First-principles data

| Compound | Symmetry | System | Method | Median free path ℓ of the phonons that carry heat [nm] | Thermal-conductivity-weighted median phonon group velocity [km/s] | Median relaxation time of heat-carrying phonons [ps] |
|---|---|---|---|---|---|---|
| barium antimonide Ba<sub>3</sub>Sb<sub>2</sub> | P-3m1 | at 600 K | r2SCAN+rVV10 | 9.2 | 1.6 | 5.0 |
| Ca1 Mn1 O1 S1 | Cmc2<sub>1</sub> | at 300 K | r2SCAN | 25 | 2.7 | 8.4 |
| C40 NbGe<sub>2</sub> | - | at 600 K | r2SCAN | 18 | 3.1 | 5.8 |
| magnesium zinc oxide MgZn<sub>2</sub>O<sub>3</sub> | Imm2 | at 300 K | r2SCAN | 120 | 3.5 | 31 |